{"compound": "In2GaSeS3", "space_group": "No. 156", "system": "Cd at the In position (6-fold site), site fraction 1/8", "method": "PET-OMat-S (machine-learned potential)", "remark": "doubtful: it includes the strain energy of another functional's geometry", "substitution energy [eV]": -0.69}
{"compound": "CaMgF4", "space_group": "Cmmm", "system": "Ag substituting for Mg, 1 in 4", "method": "PET-OMat-S (machine-learned potential)", "substitution energy [eV]": 7.02}
{"compound": "Ti2HfCN2", "space_group": "Imm2", "system": "Mo substituting for Ti (site 1 of 2), 1 in 10", "method": "SevenNet-0 (machine-learned potential)", "substitution energy [eV]": 2.63}
{"compound": "Y2ScAlN4", "space_group": "No. 166", "system": "O at the N position (next to 3 Al and 3 Y), site fraction 1/16", "method": "DFT-r2SCAN", "substitution energy [eV]": -3.02}
{"compound": "PtNiCuAl3", "space_group": "R3m", "system": "Ge substituting for Ni, 1 in 4", "method": "DFT-PBEsol", "substitution energy [eV]": -0.85}
{"compound": "SiGe3O8", "space_group": "No. 5", "system": "B at the Si position, site fraction 1/4", "method": "DFT-r2SCAN", "remark": "doubtful: it includes the strain energy of another functional's geometry", "substitution energy [eV]": 4.41}
{"compound": "Pb3CdSe4", "space_group": "No. 166", "system": "Al at the Pb position (site 1 of 2), site fraction 1/12", "method": "DFT-PBE", "remark": "doubtful: it includes the strain energy of another functional's geometry", "substitution energy [eV]": 0.52}
{"compound": "Ba2SnTiO6", "space_group": "No. 225", "system": "Hf at the Sn position, site fraction 1/4", "method": "LAK", "remark": "doubtful: it includes the strain energy of another functional's geometry", "substitution energy [eV]": -6.09}
{"compound": "PdTiMoS6", "space_group": "Cm", "system": "Sb substituting for S (site 4 of 6), 1 in 18", "method": "DFT (LDA)", "remark": "doubtful: it includes the strain energy of another functional's geometry", "substitution energy [eV]": 0.93}
{"compound": "In4GaSb5", "space_group": "No. 8", "system": "Cd at the In position (site 3 of 4), site fraction 1/12", "method": "PET-OMat-S (machine-learned potential)", "substitution energy [eV]": 0.41}
{"compound": "RbNaH2O2", "space_group": "No. 6", "system": "Ba at the Rb position, site fraction 1/6", "method": "revPBE+D3(BJ)", "remark": "doubtful: it includes the strain energy of another functional's geometry", "substitution energy [eV]": -1.13}
{"compound": "W3MoO12", "space_group": "No. 75", "system": "Ta at the W position (site 1 of 3), site fraction 1/6", "method": "DFT-PBEsol", "substitution energy [eV]": -0.25}
{"compound": "TiTaSi4", "space_group": "No. 2", "system": "Ge at the Si position (next to 4 Si, 3 Ta and 1 Ti), site fraction 1/24", "method": "DFT-PBE", "substitution energy [eV]": 0.47}
{"compound": "MgZn3O4", "space_group": "No. 156", "system": "Li at the Mg position, site fraction 1/4", "method": "MACE-MPA-0 (machine-learned potential)", "substitution energy [eV]": 2.10}
{"compound": "WGeSi", "space_group": "I4mm", "system": "As substituting for Si, 1 in 9", "method": "DFT-r2SCAN", "remark": "doubtful: it includes the strain energy of another functional's geometry", "substitution energy [eV]": 1.03}
{"compound": "Mg3ZnO4", "space_group": "No. 166", "system": "N at the O position (next to 3 Mg and 3 Zn), site fraction 1/16", "method": "SevenNet-0 (machine-learned potential)", "substitution energy [eV]": 4.27}
{"compound": "LaAuIn", "space_group": "P-62m", "system": "Ag substituting for Au (next to 6 In and 3 La), 1 in 9", "method": "SevenNet-0 (machine-learned potential)", "remark": "doubtful: it relaxed to a cell whose proportions differ from the given one's by over 8%", "substitution energy [eV]": 0.81}
{"compound": "pilsenite (Bi4Te3)", "space_group": "R-3m", "system": "P substituting for Te (3-fold site), 1 in 12", "method": "MACE-MPA-0 (machine-learned potential)", "remark": "doubtful: it includes the strain energy of another functional's geometry", "substitution energy [eV]": 0.90}
{"compound": "TaW3Si8", "space_group": "No. 69", "system": "As at the Si position (next to 5 Si and 5 W), site fraction 1/16", "method": "PET-OMat-S (machine-learned potential)", "substitution energy [eV]": 0.94}
{"compound": "Zn6SSe5", "space_group": "P3m1", "system": "N substituting for S, 1 in 4", "method": "PET-OMat-S (machine-learned potential)", "substitution energy [eV]": 2.62}
{"compound": "SnSi2Ge3", "space_group": "P3m1", "system": "Bi substituting for Sn, 1 in 4", "method": "PET-OMat-S (machine-learned potential)", "substitution energy [eV]": 0.77}
{"compound": "GaInAs2", "space_group": "P3m1", "system": "Zn substituting for In (site 1 of 2), 1 in 8", "method": "DFT-PBE", "remark": "doubtful: it includes the strain energy of another functional's geometry", "substitution energy [eV]": 0.26}
{"compound": "Ge4Si3C3", "space_group": "Cm", "system": "Al substituting for Ge (site 3 of 4), 1 in 12", "method": "SevenNet-0 (machine-learned potential)", "remark": "doubtful: it relaxed to a cell whose proportions differ from the given one's by over 8%", "substitution energy [eV]": -2.26}
{"compound": "SnGe3Si2N8", "space_group": "No. 6", "system": "vanadium at the Ge position (site 1 of 3), site fraction 1/6", "method": "DFT-PBE", "substitution energy [eV]": -0.99}
{"compound": "WHf3Se8", "space_group": "Pmm2", "system": "S substituting for Se (site 2 of 4), 1 in 16", "method": "PET-MAD-S 1.6 (machine-learned potential)", "remark": "doubtful: it includes the strain energy of another functional's geometry", "substitution energy [eV]": -0.43}
{"compound": "La2Sb", "space_group": "I4/mmm", "system": "Pb substituting for Sb, 1 in 10", "method": "MACE-MPA-0 (machine-learned potential)", "substitution energy [eV]": 1.27}
{"compound": "SiGe", "space_group": "No. 44", "system": "S at the Ge position, site fraction 1/16", "method": "RPBE", "remark": "doubtful: it includes the strain energy of another functional's geometry", "substitution energy [eV]": 1.17}
{"compound": "CoNi3Si8", "space_group": "Pmmm", "system": "Sb substituting for Si (next to 4 Ni), 1 in 16", "method": "DFT-PBE", "remark": "doubtful: it includes the strain energy of another functional's geometry", "substitution energy [eV]": 2.05}
{"compound": "SnGe2SiO8", "space_group": "C2", "system": "Ga substituting for Ge, 1 in 4", "method": "MACE-MPA-0 (machine-learned potential)", "substitution energy [eV]": 1.22}
{"compound": "2H-SiC", "space_group": "P63mc", "system": "N substituting for C, 1 in 18", "method": "DFT-PBE", "remark": "doubtful: it includes the strain energy of another functional's geometry", "substitution energy [eV]": 0.55}
{"compound": "Ge3Sn3N8", "space_group": "No. 166", "system": "Al at the Sn position, site fraction 1/6", "method": "DFT-r2SCAN", "remark": "doubtful", "substitution energy [eV]": -2.15}
{"compound": "LiPdGa2", "space_group": "No. 225", "system": "Co at the Pd position, site fraction 1/8", "method": "DFT-r2SCAN", "remark": "doubtful: it includes the strain energy of another functional's geometry", "substitution energy [eV]": 1.13}